Formula & Space group & Functional & Remark & Result \\
\hline
SrZnAsI & R-3m & HSE06 & - & calculated layer band gap 1.23 eV \\
Mg3VBr8 & R-3m & r²SCAN+U+rVV10 & - & calculated layer band gap 3.37 eV \\
VSbO2F6 & P-1, No. 2 & HSE06 & - & calculated layer band gap 5.00 eV \\
FrHCl6 & C2/m, No. 12 & HSE06 & - & calculated layer band gap 4.47 eV \\
In(TeO3)Cl & P2_1/c, No. 14 & HSE06 & - & calculated layer band gap 4.75 eV \\
GaUCl6 & C2/m, No. 12 & HSE06 & - & calculated layer band gap 2.26 eV \\
BiGaS3 & Ama2, No. 40 & HSE06 & - & calculated layer band gap 2.65 eV \\
Zr2TeSe3 & Cc & HSE06 & - & calculated layer band gap 0.79 eV \\
SnSe & Cmcm & HSE06 & - & calculated layer band gap 1.43 eV \\
Pt(SO4)2 & P21/c & HSE06 & - & calculated layer band gap 0.90 eV \\
CaSnS2 & P2_1/m, No. 11 & HSE06 & - & calculated layer band gap 1.39 eV \\
AsO2 & P-1 & HSE06 & - & calculated layer band gap 5.15 eV \\
NbIrS4 & Pmn2_1, No. 31 & HSE06 & - & calculated layer band gap 1.05 eV \\
C8H7EuO9S & P-1 & r²SCAN+rVV10 & - & calculated layer band gap 0.52 eV; calculated layer least direct gap within one spin 0.53 eV \\
Tm2Te5O13 & P-1, No. 2 & HSE06 & 4f levels left out & calculated layer band gap 4.36 eV \\
Ta2PdSe4S2 & C2/m, No. 12 & r²SCAN+rVV10 & - & calculated layer band gap 0.00 eV \\
TaSe2 & R3m, No. 160 & HSE06 & - & calculated layer band gap 0.66 eV \\
Pb2SnAt6 & C2/m & HSE06 & - & calculated layer band gap 2.28 eV \\
VTe2 & R3m, No. 160 & HSE06 & - & calculated layer band gap 0.61 eV \\
CoPtS4 & P2/m & r²SCAN+rVV10 & - & calculated layer band gap 0.00 eV; calculated layer gap of one spin 1.59 eV \\
La2Ru & C2/m, No. 12 & r²SCAN+rVV10 & - & calculated layer band gap 0.00 eV \\
Rh2SeSCl2 & Cm & r²SCAN+rVV10 & - & calculated layer band gap 1.39 eV \\
PuP2O6F2 & C2/m, No. 12 & HSE06 & - & calculated layer band gap 3.03 eV \\
LiBrF6 & C2/m, No. 12 & HSE06 & - & calculated layer band gap 4.91 eV \\
SnSeS & P3m1 & HSE06 & - & calculated layer band gap 1.73 eV \\
ZrTeS & P6_3mc, No. 186 & HSE06 & - & calculated layer band gap 0.43 eV \\
PbSnIBr3 & Cmcm & HSE06 & - & calculated layer band gap 2.75 eV \\
Ni(AsF6)2 & P-1, No. 2 & HSE06 & - & calculated layer band gap 6.29 eV \\
RbPaOBr4 & C2/m, No. 12 & HSE06 & - & calculated layer band gap 3.84 eV \\
BiGeTe3 & P-31m & HSE06 & - & calculated layer band gap 1.63 eV \\
Hf2TiSe6 & C2/m, No. 12 & HSE06 & - & calculated layer band gap 0.79 eV \\
LiSO3Cl & C2/m, No. 12 & r²SCAN+rVV10 & - & calculated layer band gap 5.84 eV \\